DFT results

Within r²SCAN+rVV10, CsBOS [Cmc21] is found to have a net moment of 0.00 μB per atom.
Within r²SCAN+rVV10 with independent particles and HSE06's gap, at 589 nm, Sr3B2Se6 [R-3c, No. 167] is found to have a birefringence at 589 nm, if that lies below the direct gap of 0.439 and a refractive index at 589 nm, if that lies below the direct gap of 2.37.
Within r²SCAN, for the best-conducting or the mean polarisation, CsCl-type TiFe is found to have an energy of the lowest plasmon for the best-conducting or the mean polarisation of 10.30 eV.
Within r2SCAN meta-GGA, RbOCN [P4/mmm, No. 123] is found to have an energy of formation of -1.05 eV per atom.